formula	system	functional	remark	combined Bader charge at the saddle point of the atoms originally in the gas phase [e]	net Bader charge on the atoms originating from the gas, with the products adsorbed [e]
OH-terminated amorphous SiO$_{2}$ (4.1 OH nm⁻²)	etch step (*O)3SiCl + HF(g) → (*O)2SiClF + *OH (HF breaking the Si-O back bond), at the Si that starts bonded to O at 1.61, O at 1.63, O at 1.64 and Cl at 2.01 Å, whose 1.64 Å bond breaks, 1.45 nm² cell	r²SCAN+rVV10	one patch of a glass that a learned potential made; one site of one small amorphous model; the surface is metastable, as it has a lower form; charges from the smooth valence density	-0.09	-0.16